First-principles data

## amorphous Ga-Zn oxide (Ga:Zn = 5:1), Ga atom (bonded to 4 O; to 5 O without the defect; 3.87 Å from the defect) at an O vacancy holding one H (charge -1; as H on metal; the missing O was bonded to 3 Ga; nearest metals Ga at 1.9 Å, Ga at 2.0 Å, Ga at 2.5 Å, Ga at 2.9 Å and Zn at 3.0 Å)
DFT (r2SCAN) results
remark: not checked against measurements; a learned potential made the glass; metals trap two of the electrons; includes a lasting rearrangement of the glass; without the cell's charged background, about 0.2 eV higher per unit of positive charge; with the core hole its sign may differ
initial-state Ga 1s binding-energy shift (relative to its element's mean in the defect-free film): -0.48 eV
initial-state Ga 1s binding-energy shift (relative to the same atom without the defect): -0.42 eV

## amorphous InGaO_x (In/Ga = 1/1), Ga atom (bonded to 5 O; 2.60 Å from the defect) at an O vacancy holding two H (charge +2; as one H on metal and a hydroxyl; the missing O was bonded to 3 Ga; nearest metals Ga at 1.9 Å, Ga at 2.0 Å, Ga at 2.4 Å, In at 3.3 Å and Ga at 3.3 Å)
DFT (r2SCAN) results
remark: not checked against measurements; a learned potential made the glass; without the cell's charged background, about 0.2 eV higher per unit of positive charge; with the core hole its sign may differ
initial-state Ga 1s binding-energy shift (relative to its element's mean in the defect-free film): 0.18 eV
initial-state Ga 1s binding-energy shift (relative to the same atom without the defect): 0.42 eV

## non-crystalline Ga2O3, Ga atom (bonded to 5 O; 2.90 Å from the defect) at interstitial H (charge -1; as a hydroxyl; nearest metals Ga at 2.4 Å, Ga at 2.5 Å, Ga at 2.7 Å, Ga at 2.9 Å and Ga at 3.2 Å)
DFT (r2SCAN) results
remark: not checked against measurements; a learned potential made the glass; metals trap two of the electrons; includes a lasting rearrangement of the glass; without the cell's charged background, about 0.2 eV higher per unit of positive charge; with the core hole its sign may differ
initial-state Ga 1s binding-energy shift (relative to its element's mean in the defect-free film): 0.06 eV
initial-state Ga 1s binding-energy shift (relative to the same atom without the defect): -0.01 eV

## amorphous In-Ga-Zn oxide (In:Ga:Zn = 2:3:1), Ga atom (with a share of the trapped electrons; neighbours O at 1.86, 1.93 and 1.94 Å; nearest metal Ga at 2.49 Å; 3.1 Å from the defect) at interstitial H (charge -1; as a hydroxyl; nearest metals In at 2.3 Å, Ga at 2.5 Å, Ga at 2.6 Å, Ga at 2.7 Å and Zn at 3.0 Å)
DFT (r2SCAN) results
remark: not checked against measurements; a learned potential made the glass; metals trap two of the electrons, and in HSE06 such forms are almost never as stable as charge +1; includes a lasting rearrangement of the glass; without the cell's charged background, about 0.2 eV higher per unit of positive charge; with the core hole its sign may differ
initial-state Ga 1s binding-energy shift (relative to its element's mean in the defect-free film): 0.01 eV
initial-state Ga 1s binding-energy shift (relative to the same atom without the defect): 0.18 eV

## amorphous In-Ga-Zn oxide (In:Ga:Zn = 10:1:1), Ga atom (bonded to 4 O; 1.50 Å from the defect) at an O vacancy (charge 0; the missing O was bonded to 2 Ga and 1 Zn; nearest metals Ga at 1.5 Å, Ga at 1.7 Å, Zn at 2.1 Å, Ga at 3.2 Å and In at 3.5 Å)
DFT (r2SCAN) results
remark: not checked against measurements; a learned potential made the glass; it may ionize in a larger cell; with the core hole its sign may differ
initial-state Ga 1s binding-energy shift (relative to its element's mean in the defect-free film): -0.05 eV
initial-state Ga 1s binding-energy shift (relative to the same atom without the defect): 0.23 eV

## amorphous GaZnO_x (Ga/Zn = 2/1), Ga atom (bonded to 4 O; 3.74 Å from the defect) at an O vacancy with one H 2.3 Å away (charge -1; as H on metal; the missing O was bonded to 2 Ga and 1 Zn; the metals nearest to the vacant site are Zn at 1.2 Å, Ga at 1.7 Å, Ga at 2.5 Å, Ga at 3.0 Å and Ga at 3.1 Å)
DFT (r2SCAN) results
remark: not checked against measurements; a learned potential made the glass; metals trap two of the electrons; without the cell's charged background, about 0.2 eV higher per unit of positive charge; with the core hole its sign may differ
initial-state Ga 1s binding-energy shift (relative to its element's mean in the defect-free film): -0.09 eV
initial-state Ga 1s binding-energy shift (relative to the same atom without the defect): -0.13 eV

## amorphous In-Ga oxide (In:Ga = 1:5), Ga atom (neighbours O at 1.83, 1.86 and 1.87 Å; H at 1.58 Å; nearest metal Ga at 2.93 Å; 1.58 Å from the defect) at an O vacancy holding two H (charge 0; as two H on metals; the missing O was bonded to 3 Ga; nearest metals Ga at 1.9 Å, Ga at 2.0 Å, Ga at 2.1 Å, Ga at 3.7 Å and Ga at 3.9 Å)
DFT (r2SCAN) results
remark: not checked against measurements; a learned potential made the glass; with the core hole its sign may differ
initial-state Ga 1s binding-energy shift (relative to its element's mean in the defect-free film): 0.31 eV
initial-state Ga 1s binding-energy shift (relative to the same atom without the defect): -0.19 eV

## amorphous GaZnO_x (Ga/Zn = 1/1), Ga atom (bonded to 4 O; 3.83 Å from the defect) at an O vacancy with one H 2.2 Å away (charge -1; as H on metal; the missing O was bonded to 2 Ga and 2 Zn; the metals nearest to the vacant site are Ga at 1.4 Å, Ga at 1.6 Å, Zn at 2.1 Å, Zn at 2.6 Å and Zn at 2.7 Å)
DFT (r2SCAN) results
remark: not checked against measurements; a learned potential made the glass; metals trap two of the electrons; without the cell's charged background, about 0.2 eV higher per unit of positive charge; with the core hole its sign may differ
initial-state Ga 1s binding-energy shift (relative to its element's mean in the defect-free film): 0.09 eV
initial-state Ga 1s binding-energy shift (relative to the same atom without the defect): 0.06 eV

## amorphous InGaO_x (In/Ga = 1/2), Ga atom (bonded to 4 O; 3.88 Å from the defect) at an O vacancy holding two H (charge 0; as two H on metals; the missing O was bonded to 1 In and 2 Ga; nearest metals Ga at 2.0 Å, Ga at 2.2 Å, In at 2.3 Å, Ga at 2.8 Å and Ga at 3.5 Å)
DFT (r2SCAN) results
remark: not checked against measurements; a learned potential made the glass; with the core hole its sign may differ
initial-state Ga 1s binding-energy shift (relative to its element's mean in the defect-free film): -0.01 eV
initial-state Ga 1s binding-energy shift (relative to the same atom without the defect): -0.18 eV

## amorphous In-Ga-Zn oxide (In:Ga:Zn = 3:1:1), Ga atom (bonded to 4 O; 3.63 Å from the defect) at an O vacancy (charge +2; the missing O was bonded to 1 In, 1 Ga and 1 Zn; nearest metals In at 2.1 Å, Ga at 2.1 Å, Zn at 2.4 Å, In at 3.2 Å and Ga at 3.3 Å)
DFT (r2SCAN) results
remark: not checked against measurements; a learned potential made the glass; without the cell's charged background, about 0.2 eV higher per unit of positive charge; with the core hole its sign may differ
initial-state Ga 1s binding-energy shift (relative to its element's mean in the defect-free film): 0.15 eV
initial-state Ga 1s binding-energy shift (relative to the same atom without the defect): -0.10 eV

## amorphous GaZnO_x (Ga/Zn = 1/5), Ga atom (bonded to 4 O; 2.87 Å from the defect) at an O vacancy (charge +2; the missing O was bonded to 2 Ga and 1 Zn; nearest metals Zn at 2.3 Å, Ga at 2.9 Å, Ga at 2.9 Å, Zn at 3.0 Å and Zn at 3.2 Å)
DFT (r2SCAN) results
remark: not checked against measurements; a learned potential made the glass; includes a lasting rearrangement of the glass; without the cell's charged background, about 0.2 eV higher per unit of positive charge; with the core hole its sign may differ
initial-state Ga 1s binding-energy shift (relative to its element's mean in the defect-free film): 0.07 eV
initial-state Ga 1s binding-energy shift (relative to the same atom without the defect): -0.10 eV

## amorphous phase of In-Ga-Zn-O with 1:4:1 cation stoichiometry, Ga atom (bonded to 4 O; 3.81 Å from the defect) at an O vacancy holding one H (charge -1; as H on metal; the missing O was bonded to 1 In and 2 Ga; nearest metals Ga at 1.8 Å, Ga at 2.0 Å, In at 2.5 Å, Zn at 3.3 Å and Ga at 3.4 Å)
DFT (r2SCAN) results
remark: not checked against measurements; a learned potential made the glass; it may ionize in a larger cell; metals trap two of the electrons, and in HSE06 such forms are almost never as stable as charge +1; without the cell's charged background, about 0.2 eV higher per unit of positive charge; with the core hole its sign may differ
initial-state Ga 1s binding-energy shift (relative to its element's mean in the defect-free film): 0.01 eV
initial-state Ga 1s binding-energy shift (relative to the same atom without the defect): 0.04 eV

## amorphous phase of In-Ga-Zn-O with 1:2:1 cation stoichiometry, Ga atom (bonded to 4 O; to 5 O without the defect; 3.73 Å from the defect) at interstitial H (charge -1; as a hydroxyl; nearest metals Zn at 2.5 Å, Ga at 2.5 Å, Ga at 2.6 Å, Zn at 2.9 Å and Ga at 3.1 Å)
DFT (r2SCAN) results
remark: not checked against measurements; a learned potential made the glass; it may ionize in a larger cell; metals trap two of the electrons, and in HSE06 such forms are almost never as stable as charge +1; includes a lasting rearrangement of the glass; without the cell's charged background, about 0.2 eV higher per unit of positive charge; with the core hole its sign may differ
initial-state Ga 1s binding-energy shift (relative to its element's mean in the defect-free film): 0.15 eV
initial-state Ga 1s binding-energy shift (relative to the same atom without the defect): -0.12 eV

## amorphous In-Ga-Zn oxide (In:Ga:Zn = 1:1:2), Ga atom (bonded to 4 O; 3.98 Å from the defect) at interstitial H (charge +1; as a hydroxyl; nearest metals Zn at 2.4 Å, Zn at 2.6 Å, Zn at 2.8 Å, Ga at 2.9 Å and In at 3.0 Å)
DFT (r2SCAN) results
remark: not checked against measurements; a learned potential made the glass; includes a lasting rearrangement of the glass; without the cell's charged background, about 0.2 eV higher per unit of positive charge; with the core hole its sign may differ
initial-state Ga 1s binding-energy shift (relative to its element's mean in the defect-free film): -0.27 eV
initial-state Ga 1s binding-energy shift (relative to the same atom without the defect): -0.21 eV

## amorphous phase of In-Ga-Zn-O with 2:1:2 cation stoichiometry, Ga atom (bonded to 5 O; 3.12 Å from the defect) at an O vacancy with one H 3.5 Å away (charge -1; as H on metal; the missing O was bonded to 2 In and 1 Zn; the metals nearest to the vacant site are In at 1.6 Å, Zn at 1.7 Å, Zn at 1.8 Å, In at 3.6 Å and Zn at 4.0 Å)
DFT (r2SCAN) results
remark: not checked against measurements; a learned potential made the glass; metals trap two of the electrons, and in HSE06 such forms are almost never as stable as charge +1; without the cell's charged background, about 0.2 eV higher per unit of positive charge; with the core hole its sign may differ
initial-state Ga 1s binding-energy shift (relative to its element's mean in the defect-free film): 0.26 eV
initial-state Ga 1s binding-energy shift (relative to the same atom without the defect): 0.12 eV

## amorphous In-Ga oxide (In:Ga = 2:1), Ga atom (neighbours O at 1.80, 1.88 and 1.91 Å; H at 1.74 Å; nearest metal In at 3.21 Å; 1.74 Å from the defect) at an O vacancy holding two H (charge +2; as one H on metal and a hydroxyl; the missing O was bonded to 2 In and 1 Ga; nearest metals Ga at 1.9 Å, In at 2.2 Å, In at 2.2 Å, In at 3.4 Å and In at 3.7 Å)
DFT (r2SCAN) results
remark: not checked against measurements; a learned potential made the glass; without the cell's charged background, about 0.2 eV higher per unit of positive charge; with the core hole its sign may differ
initial-state Ga 1s binding-energy shift (relative to its element's mean in the defect-free film): 0.68 eV
initial-state Ga 1s binding-energy shift (relative to the same atom without the defect): 0.65 eV